First-principles data

Task: estimate the r2SCAN+rVV10 result for CuPd(110) on PtSi(210) (MnP structure) (remark: this method failed its lab check).
Answer: work of separation 3.08 J/m², work of adhesion (at most twice the metal's surface energy) 3.08 J/m² and contact angle 55 degrees

Q: What does r2SCAN+rVV10 give for hexagonal WB<sub>2</sub> (0001) on top of orthorhombic Sr<sub>3</sub>Sn<sub>2</sub>O<sub>7</sub> (001) (remark: this method failed a lab check: work of separation)?
A: The work of separation is 2.80 J/m².

Q: What does r2SCAN+rVV10 give for Fm-3m YSe(100) on I4/mmm TiAl3(001)?
A: The work of separation is 1.58 J/m², the shortest distance across is 2.63 Å and the contact potential is -1.59 eV.

Q: What does r2SCAN+rVV10 give for orthorhombic Zn<sub>2</sub>SnO<sub>4</sub> (101) [spinel (111)] on top of trigonal MgO<sub>2</sub>H<sub>2</sub> (0001)?
A: The work of separation is 1.00 J/m², the shortest distance across is 1.76 Å and the interface dipole is 3.37 eV.

Q: What does r2SCAN+rVV10 give for trigonal Ta<sub>2</sub>C (0001) on top of tetragonal ZnSnP<sub>2</sub> (101) (remark: this method failed a lab check: work of separation)?
A: The work of separation is 3.45 J/m².

Q: What does r2SCAN+rVV10 give for the CoAl (110)/rhombohedral trifluoride-structured AlF<sub>3</sub> (01−12) interface (remark: this method failed a lab check: a work of adhesion's change between two substrates)?
A: The work of separation is 0.46 J/m², the work of adhesion (at most twice the metal's surface energy) is 0.46 J/m² and the contact angle is 146 degrees.

Task: estimate the r2SCAN+rVV10 result for cubic ZrW<sub>2</sub> (111) on top of TiO<sub>2</sub> (101) (P4<sub>2</sub>/mnm) (remark: this method failed a lab check: work of separation).
Answer: work of separation 3.18 J/m²

Task: estimate the r2SCAN+rVV10 result for orthorhombic ZrGe<sub>2</sub> (010) on top of tetragonal Ag<sub>2</sub>ZnSnS<sub>4</sub> (001) (remark: this method failed a lab check: work of separation).
Answer: work of separation 1.50 J/m²

Task: estimate the r2SCAN+rVV10 result for cubic YNi<sub>2</sub> (100) on top of monoclinic NbSb<sub>2</sub> (20-1).
Answer: work of separation 2.53 J/m², shortest distance across 2.39 Å and contact potential -0.84 eV

Task: estimate the r2SCAN+rVV10 result for Au(111) on RuB2(210) (ruthenium diboride structure).
Answer: work of separation 2.53 J/m², work of adhesion (at most twice the metal's surface energy) 2.45 J/m², contact angle 0 degrees and spacing 1.39 Å

Q: What does r2SCAN+rVV10 give for tetragonal TiAl<sub>3</sub> (001) on top of cubic BaO (100) (remark: this method failed a lab check: work of separation)?
A: The work of separation is 1.72 J/m².

Task: estimate the r2SCAN+rVV10 result for Ru(0001) on HfO2(110) (polar orthorhombic hafnia structure) (remark: this method failed a lab check: a work of adhesion's change between two substrates).
Answer: work of separation 1.99 J/m², work of adhesion (at most twice the metal's surface energy) 1.99 J/m² and contact angle 113 degrees

Task: estimate the r2SCAN+rVV10 result for Fm-3m Co2MnSn(110) on I4/mcm Fe2B(101).
Answer: work of separation 3.80 J/m², shortest distance across 2.07 Å and contact potential 0.34 eV

Task: estimate the r2SCAN+rVV10 result for orthorhombic SrCaGe (100) on top of cubic AlSb (110).
Answer: work of separation 0.99 J/m², shortest distance across 2.35 Å and interface dipole -2.32 eV

Task: estimate the r2SCAN+rVV10 result for Cmcm CaAg(010) on Pmmn CuTe(001).
Answer: work of separation 1.38 J/m², shortest distance across 2.97 Å and contact potential -2.04 eV

Task: estimate the r2SCAN+rVV10 result for the In (101)/orthorhombic perovskite-structured SrHfO<sub>3</sub> (001) interface (remark: this method failed a lab check: a work of adhesion's change between two substrates).
Answer: work of separation 0.79 J/m², work of adhesion (at most twice the metal's surface energy) 0.79 J/m² and contact angle 59 degrees

Task: estimate the r2SCAN+rVV10 result for orthorhombic CaMnO<sub>3</sub> (001) on top of cubic CeO<sub>2</sub> (110).
Answer: work of separation 1.22 J/m², shortest distance across 2.38 Å and interface dipole 0.94 eV

Q: What does r2SCAN+rVV10 give for R-3m Sr3V2O8(0001) on F-43m AlAs(110)?
A: The work of separation is 0.72 J/m², the shortest distance across is 1.80 Å and the interface dipole is -2.94 eV.

Task: estimate the r2SCAN+rVV10 result for Tl(0001) on CoSi2(111) (fluorite structure).
Answer: work of separation 1.53 J/m², work of adhesion (at most twice the metal's surface energy) 0.94 J/m², contact angle 0 degrees and spacing 2.42 Å

Q: What does r2SCAN+rVV10 give for triclinic HfZrO<sub>4</sub> (001) [baddeleyite (001)] on top of cubic Lu<sub>2</sub>O<sub>3</sub> (100)?
A: The work of separation is 1.96 J/m², the shortest distance across is 2.06 Å and the interface dipole is 0.09 eV.

Task: estimate the r2SCAN+rVV10 result for Cmcm YSi(010) on P4/mmm Ca3BN3(100) (remark: this method failed a lab check: work of separation).
Answer: work of separation 1.20 J/m²

Task: estimate the r2SCAN+rVV10 result for cubic VTc (111) on top of tetragonal CuMnAs (100).
Answer: work of separation 3.48 J/m², shortest distance across 2.45 Å and contact potential -0.12 eV

Task: estimate the r2SCAN+rVV10 result for P6/mmm YbSi2(11-20) on P63/mmc Er(0001).
Answer: work of separation 2.38 J/m², shortest distance across 2.72 Å and contact potential 0.62 eV

Task: estimate the r2SCAN+rVV10 result for the Bi (0001)/rutile-structured SnO<sub>2</sub> (101) interface (remark: this method failed a lab check: a work of adhesion's change between two substrates).
Answer: work of separation 0.66 J/m², work of adhesion (at most twice the metal's surface energy) 0.62 J/m² and contact angle 0 degrees

Q: What does r2SCAN+rVV10 give for Rh(001) on GeO2(100) (rutile structure) (remark: this method failed a lab check: a work of adhesion's change between two substrates)?
A: The work of separation is 1.33 J/m², the work of adhesion (at most twice the metal's surface energy) is 1.33 J/m² and the contact angle is 125 degrees.

Q: What does r2SCAN+rVV10 give for tetragonal Bi<sub>2</sub>OS<sub>2</sub> (001) on top of rhombohedral RbHoSe<sub>2</sub> (11-20)?
A: The work of separation is 0.47 J/m², the shortest distance across is 2.89 Å and the interface dipole is 0.30 eV.

Task: estimate the r2SCAN+rVV10 result for C2/c Ta2O5(100) on P63/mmc BaNiO3(10-10).
Answer: work of separation 0.99 J/m², shortest distance across 2.21 Å and interface dipole 2.92 eV

Task: estimate the r2SCAN+rVV10 result for monoclinic Ta<sub>2</sub>O<sub>5</sub> (100) on top of trigonal CaMg<sub>2</sub>As<sub>2</sub> (0001).
Answer: work of separation 1.23 J/m², shortest distance across 1.98 Å and interface dipole 0.82 eV

Task: estimate the r2SCAN+rVV10 result for the TiN (001)/rock salt-structured KCl (001) interface (remark: this method failed a lab check: a work of adhesion's change between two substrates).
Answer: work of separation 0.33 J/m², work of adhesion (at most twice the metal's surface energy) 0.33 J/m² and contact angle 144 degrees

Task: estimate the r2SCAN+rVV10 result for hexagonal Zr (0001) on top of trigonal TiTe<sub>2</sub> (0001).
Answer: work of separation 1.90 J/m², shortest distance across 2.85 Å and contact potential -0.65 eV

Q: What does r2SCAN+rVV10 give for P63/mmc BaAgP(10-10) on I-43d Th3P4(100)?
A: The work of separation is 1.33 J/m², the shortest distance across is 2.54 Å and the interface dipole is 0.36 eV.

Q: What does r2SCAN+rVV10 give for trigonal Sc<sub>2</sub>C (0001) on top of hexagonal YCu<sub>5</sub> (0001)?
A: The work of separation is 3.06 J/m², the shortest distance across is 2.57 Å and the contact potential is -0.31 eV.